Q: What does r²SCAN+rVV10 give for a (010) slab of O3SeSi2 (space group Cm, no. 8)?
A: The E_surf is 1.64 J/m^2.

Q: What does r²SCAN give for ScCoGe (space group P-62m) (remark: the magnetic order is undecided)?
A: The magnetization is 0.00 T, the unsigned degree of spin polarisation at EF is 0.00 % and the magnetic energy difference ΔE = E_other − EFM (lowest-energy other order) is -36 meV per magnetic atom.

Task: estimate the r²SCAN+rVV10 result for rock-salt scandium bismuthide.
Answer: theoretical density 7.88 g/cm^3, E_compound − E_competing phases 6 meV/atom, energy of cohesion 4.24 eV/atom and DOS at EF 0.16 per eV per atom

Task: estimate the HSE result for Fr3SbTe3 (space group P213, no. 198).
Answer: theoretical bandgap 2.44 eV

Task: estimate the r²SCAN result for Cu7Ge2Ni3 (space group P-3m1, no. 164).
Answer: theoretical bandgap 0.00 eV

Q: What does r²SCAN+rVV10 give for Cu3SiSe4 (space group I-42m)?
A: The elongation of the Wulff shape is 1.02, the flatness of the Wulff construction is 1, the relative area of the most exposed facet family in the Wulff construction is 35 %, the surface energy weighted by Wulff facet area fractions is 0.63 J/m^2, the formation energy of a 5-nanometer particle is -0.249 eV/atom and the sphericity of the Wulff shape is 0.96.

Q: What does LDA give for the (101) surface of SrCa2Cu2ZnSi3 (space group Cmcm)?
A: The E_surf is 1.12 J/m^2.

Q: What does GGA-PBEsol give for HfN3Zr2 (space group I4/mmm, no. 139)?
A: The E_f is -1.92 eV/atom.

Q: What does GGA-PBEsol give for Zr2GeIrTe2 (space group P-4m2)?
A: The net magnetic moment μ is 0.00 Bohr magnetons per atom.

Task: estimate the r²SCAN+rVV10 result for MgPdTe2 (space group P4/mmm, no. 123).
Answer: modulus of rigidity (G) 31 GPa and elastic modulus 82 GPa

Task: estimate the r²SCAN result for the (0001) surface of Cu4Se3 (space group P63/m).
Answer: vacuum work function 5.24 eV

Task: estimate the r²SCAN result for the (111) surface of Ti4NiGa10Ge (space group I4/mmm) (no spin).
Answer: vacuum work function 4.41 eV

Q: What does r²SCAN give for Ca16Ge23Y24Zn (space group Amm2, no. 38)?
A: The volume is 25.9 Å^3/atom.

Q: What does r²SCAN+rVV10 give for Au4Ga4Hf2KLa (space group P-6m2, no. 187)?
A: The net magnetic moment μ is 0.00 Bohr magnetons per atom.

Q: What does r²SCAN give for S6O17 (space group P1)?
A: The modulus of rigidity (G) is 6 GPa and the elastic modulus is 14 GPa.

Task: estimate the r²SCAN result for a (10-17) slab of Sb2Si2SrY3Zn2 (space group R-3m, no. 166).
Answer: vacuum work function 3.49 eV